First-principles data

RPBE ΔSCF on r2SCAN+rVV10 geometries gives an O atom (in CO; bonded to C; one of 2 alike) of reacted Cr(CO)6 (split into C4CrO4 (on Ir) and 2 × CO (on Ir)) on bare Ir(111) (coverage 0.98 per nm²) (remark: not checked against measurements; other products may be lower) a core-level O 1s binding-energy shift (relative to O bonded to C in gaseous Cr(CO)6, after adding the adsorbate-free surface's work function) of -2.28 eV.